amorphous InGaZnO4 of low density (5.24 g/cm³), O atom (bonded to 1 In, 1 Ga and 1 Zn; 3.89 Å from the defect) at interstitial H (charge -1; as a hydroxyl; nearest metals In at 2.4 Å, In at 2.5 Å, Zn at 2.6 Å, Zn at 2.8 Å and Ga at 3.1 Å) | LAK on r2SCAN geometries (remark: such values missed their lab check; a learned potential made the glass; metals trap two of the electrons, and in HSE06 such forms are almost never as stable as charge +1; includes a lasting rearrangement of the glass) | ¹⁷O QCC (C_Q) 4.24 MHz